DFT results

ordered MgTe₀.₂₅S₀.₇₅ (space group Amm2) | PET-MAD-S 1.6+D3(BJ) (machine-learned potential) (remark: doubtful: the cell and its end members may not have kept one structure) | alloy formation enthalpy from the P42/mnm parent compounds MgTe and MgS 36.75 meV per atom
ordered MgTe₀.₅S₀.₅ (space group Cmmm) | PET-MAD-S 1.6+D3(BJ) (machine-learned potential) (remark: doubtful: the cell and its end members may not have kept one structure) | alloy formation enthalpy from the P42/mnm parent compounds MgTe and MgS 24.05 meV per atom